* LiC6 [P6/mmm]: WC softest optical mode frequency at q = 0 (negative if unstable) 205.4 cm⁻¹
* GeSe (germanium(II) selenide), 2D form, uniaxially strained by +2.25% along a shortest lattice vector: PBE softest optical mode frequency at q = 0 (negative if unstable) 69.81 cm⁻¹
* MgZnO2 [R-3m], -2.25% uniaxial strain along [0001], other dimensions held: PBE+U+D3(BJ)-ATM softest optical mode frequency at q = 0 (negative if unstable) 179.9 cm⁻¹, ε_∞ (isotropic average) 3.979
* SiO2 (silicon(IV) oxide) [P6522], [0001] axis strained uniaxially by -0.75%: PBEsol softest optical mode frequency at q = 0 (negative if unstable) -59.28 cm⁻¹, ε_∞ (isotropic average) 2.007, directionally averaged long-wavelength refractive index 1.417, Δn (n_e − n_o) 0.002; vs experimental value: unstrained SiO2 (quartz, P3121): refractive index 1.54 (at 633 nm), size of the birefringence 0.009 (amethyst quartz); unstrained SiO2 (α-quartz, P3121): electronic permittivity 2.4
* Cd1 O4 Sn2 Zn1 [P4mm]: SevenNet-0+D3(BJ) (machine-learned potential) softest optical mode frequency at q = 0 (negative if unstable) -161.1 cm⁻¹
* zinc-blende SiGe, [110]–[001] shear strain: +2.25%: Tersoff (force field) softest optical mode frequency at q = 0 (negative if unstable) 440.3 cm⁻¹
* Ag1 Cs2 F6 Y1 [Fm-3m]: r²SCAN softest optical mode frequency at q = 0 (negative if unstable) 41.09 cm⁻¹, ε_∞ (isotropic average) 2.394, directionally averaged long-wavelength refractive index 1.547, Δn (n_e − n_o) 0.000
* Mo1 Te4 W1 [Pmma], [001] axis strained uniaxially by +0.5%: rVV10 softest optical mode frequency at q = 0 (negative if unstable) 21.65 cm⁻¹
* Be1 Cd1 Se1 Te1 [P3m1]: PET-OMAD-S (machine-learned potential) softest optical mode frequency at q = 0 (negative if unstable) 45.59 cm⁻¹
* 2H-carborundum, [0001] axis strained uniaxially by -1.5%: non-SCC DFTB (tight binding) softest optical mode frequency at q = 0 (negative if unstable) 273.9 cm⁻¹
* ZrAgTeSe [R3m]: PET-OMAD-S (machine-learned potential) softest optical mode frequency at q = 0 (negative if unstable) 35.38 cm⁻¹
* Sr2CoTeO6 [I4/m]: PET-OMat-S (machine-learned potential) softest optical mode frequency at q = 0 (negative if unstable) -40.63 cm⁻¹